DFT results

According to r2SCAN, V$_2$TaB in Cmcm, orthorhombic has a reflectance at 450 nm of 51 %, a reflectance at 550 nm of 52 %, a reflectance at 633 nm of 54 % and a reflectance at 650 nm of 54 %.
At the r2SCAN level, Cu$_2$Pt$_5$Pd$_5$ in C2/m, monoclinic shows a reflectance at 450 nm of 66 %, a reflectance at 550 nm of 71 %, a reflectance at 633 nm of 74 % and a reflectance at 650 nm of 75 %.
At the r2SCAN level, Zr$_2$GeSb in R$\bar{3}$m, rhombohedral shows a reflectance at 450 nm of 45 %, a reflectance at 550 nm of 48 %, a reflectance at 633 nm of 49 % and a reflectance at 650 nm of 49 %.
At the r2SCAN level, Ga$_5$Zn$_3$Ca$_2$ in P$\bar{4}$m2, tetragonal shows a reflectance at 450 nm of 59 %, a reflectance at 550 nm of 60 %, a reflectance at 633 nm of 63 % and a reflectance at 650 nm of 62 %.
At the r2SCAN+rVV10 level, PdIr$_3$La$_8$Te$_4$ in R$\bar{3}$m, rhombohedral shows a reflectance at 450 nm of 43 %, a reflectance at 550 nm of 35 %, a reflectance at 633 nm of 32 % and a reflectance at 650 nm of 30 %.
According to r2SCAN, Pt$_3$OsTh$_2$Si$_4$ in P$\bar{4}$m2, tetragonal has a reflectance at 450 nm of 47 %, a reflectance at 550 nm of 51 %, a reflectance at 633 nm of 50 % and a reflectance at 650 nm of 50 %.
According to r2SCAN, Ga$_3$InAu$_4$Ca$_2$ in P$\bar{4}$m2, tetragonal has a reflectance at 450 nm of 63 %, a reflectance at 550 nm of 70 %, a reflectance at 633 nm of 67 % and a reflectance at 650 nm of 65 %.
According to r2SCAN, ZrPt$_2$Si in Cmcm, orthorhombic has a reflectance at 450 nm of 52 %, a reflectance at 550 nm of 53 %, a reflectance at 633 nm of 51 % and a reflectance at 650 nm of 51 %.
According to r2SCAN, Pt$_4$IrSc$_5$ in P4/mmm, tetragonal has a reflectance at 450 nm of 18 %, a reflectance at 550 nm of 55 %, a reflectance at 633 nm of 65 % and a reflectance at 650 nm of 66 %.
At the r2SCAN level, GaRh$_4$Y$_2$Ge$_3$ in P$\bar{4}$m2, tetragonal shows a reflectance at 450 nm of 46 %, a reflectance at 550 nm of 49 %, a reflectance at 633 nm of 53 % and a reflectance at 650 nm of 53 %.
At the r2SCAN+rVV10 level, BiPt$_4$Ba$_2$Sb$_3$ in P$\bar{4}$m2, tetragonal shows a reflectance at 450 nm of 36 %, a reflectance at 550 nm of 49 %, a reflectance at 633 nm of 53 % and a reflectance at 650 nm of 53 %.
At the r2SCAN level, Al$_2$Au$_4$Mg$_3$ in C2/m, monoclinic shows a reflectance at 450 nm of 74 %, a reflectance at 550 nm of 70 %, a reflectance at 633 nm of 69 % and a reflectance at 650 nm of 69 %.
According to r2SCAN, BiHo$_2$O$_2$ in I4/mmm, tetragonal has a reflectance at 450 nm of 15 %, a reflectance at 550 nm of 49 %, a reflectance at 633 nm of 66 % and a reflectance at 650 nm of 66 %.
According to r2SCAN, SnAg$_2$Mg$_8$ in Imm2, orthorhombic has a reflectance at 450 nm of 77 %, a reflectance at 550 nm of 76 %, a reflectance at 633 nm of 74 % and a reflectance at 650 nm of 74 %.
According to r2SCAN, SnIr$_3$Sr$_2$ in R$\bar{3}$m, rhombohedral has a reflectance at 450 nm of 56 %, a reflectance at 550 nm of 63 %, a reflectance at 633 nm of 68 % and a reflectance at 650 nm of 69 %.
At the r2SCAN level, Na in P63/mmc shows a reflectance at 450 nm of 95 %, a reflectance at 550 nm of 96 %, a reflectance at 633 nm of 96 % and a reflectance at 650 nm of 96 %.
According to r2SCAN, Ba2Mg6Zn in C2/m has a reflectance at 450 nm of 64 %, a reflectance at 550 nm of 67 %, a reflectance at 633 nm of 69 % and a reflectance at 650 nm of 69 %.
According to r2SCAN, Au$_6$MgCa in P4/mmm, tetragonal has a reflectance at 450 nm of 53 %, a reflectance at 550 nm of 79 %, a reflectance at 633 nm of 82 % and a reflectance at 650 nm of 83 %.
At the r2SCAN level, Sc$_4$SbP$_2$ in Cmcm, orthorhombic shows a reflectance at 450 nm of 42 %, a reflectance at 550 nm of 41 %, a reflectance at 633 nm of 37 % and a reflectance at 650 nm of 36 %.
According to r2SCAN, NiMnLiGe in F$\bar{4}$3m, cubic has a reflectance at 450 nm of 41 %, a reflectance at 550 nm of 43 %, a reflectance at 633 nm of 39 % and a reflectance at 650 nm of 39 %.
At the r2SCAN level, Al$_3$Pd$_2$FeTi$_3$ in P$\bar{6}$2m, hexagonal shows a reflectance at 450 nm of 49 %, a reflectance at 550 nm of 52 %, a reflectance at 633 nm of 53 % and a reflectance at 650 nm of 53 %.
According to r2SCAN, Ta6NbPd in Cmmm has a reflectance at 450 nm of 56 %, a reflectance at 550 nm of 63 %, a reflectance at 633 nm of 68 % and a reflectance at 650 nm of 68 %.
At the r2SCAN level, AuCuSc in I4mm, tetragonal shows a reflectance at 450 nm of 43 %, a reflectance at 550 nm of 53 %, a reflectance at 633 nm of 43 % and a reflectance at 650 nm of 42 %.
At the r2SCAN level, Pb$_3$NiZr$_5$ in P6$_3$/mcm, hexagonal shows a reflectance at 450 nm of 47 %, a reflectance at 550 nm of 49 %, a reflectance at 633 nm of 47 % and a reflectance at 650 nm of 47 %.